DFT results

| crystal | case | functional | remark | result |
|---|---|---|---|---|
| Ga2O3 with an amorphous structure | reaction Ga-O + NH3 → Ga-NH2 + H-O of one molecule with one Ga-O bond, attack on the Ga of an GaO4 unit at one 1.78 Å bond chosen for a low saddle point, leaving O shared by 2 Ga with a bridging angle of 140° | PBE0-D3(BJ) on r2SCAN+rVV10 geometries | not checked against measurements; a learned potential made the glass; other bonds change too; the search is unsure in glasses with a metal | reactant complex energy with respect to the isolated molecule and the empty glass -0.13 eV |
| elementary step Al(CH3)3F* → Al(CH3)3* + F* at the Al/Ru-terminated (110) surface of RuAl | - | rev-vdW-DF2 | this method puts whole depositions too far uphill; a bond is so stretched that an adsorbate may be little more than its pieces | surface reaction energy ΔE, each adsorbate in its own cell -0.14 eV |